DFT results

Al5Pt3Ca2 in Cmc21 by r2SCAN → Pt–Al nearest-neighbor distance 2.53 Å, Ca–Pt nearest-neighbor distance 2.78 Å
BiLa5S4 in I4/mmm by r2SCAN+rVV10 → La–S nearest-neighbor distance 2.88 Å, La–Bi nearest-neighbor distance 3.03 Å
GaAu2AgSc4 in R-3m by r2SCAN → Sc–Au nearest-neighbor distance 2.91 Å, Sc–Ga nearest-neighbor distance 2.91 Å, Sc–Ag nearest-neighbor distance 2.94 Å
VNi15In4 in P4/mmm by r2SCAN → Ni–Ni nearest-neighbor distance 2.45 Å, V–Ni nearest-neighbor distance 2.45 Å, Ni–In nearest-neighbor distance 2.59 Å
Fe2ZnCl8 in C2/m by r2SCAN+U+rVV10 → Fe–Cl nearest-neighbor distance 2.15 Å, Zn–Cl nearest-neighbor distance 2.45 Å
TlZnLa in P63/mmc by r2SCAN → Zn–Tl nearest-neighbor distance 2.75 Å, La–Zn nearest-neighbor distance 3.40 Å
Sn2NiSr2 in C2/m by r2SCAN → Ni–Sn nearest-neighbor distance 2.61 Å, Sr–Sn nearest-neighbor distance 3.32 Å
GaCrTi2 in P4/mmm by r2SCAN → Ti–Cr nearest-neighbor distance 2.62 Å, Ti–Ga nearest-neighbor distance 2.74 Å
GaV5C2 in Immm by r2SCAN → V–C nearest-neighbor distance 2.08 Å, V–Ga nearest-neighbor distance 2.65 Å
Rb2KSnBr5 in Cmc21 by r2SCAN+rVV10 → Sn–Br nearest-neighbor distance 2.75 Å, K–Br nearest-neighbor distance 3.13 Å, Rb–Br nearest-neighbor distance 3.42 Å
Ag5YRa2S6 in C2/m by r2SCAN → Ag–S nearest-neighbor distance 2.40 Å, Y–S nearest-neighbor distance 2.78 Å, Ra–S nearest-neighbor distance 3.25 Å
SnGaPd4Mg2 in R-3m by r2SCAN → Pd–Ga nearest-neighbor distance 2.61 Å, Mg–Pd nearest-neighbor distance 2.66 Å, Pd–Sn nearest-neighbor distance 2.78 Å